First-principles data

At the DFT-LDA level, TlGaPAs in Pmm2 (+1% uniaxial strain along [001]) shows a computed electronic band gap of 0.00 eV.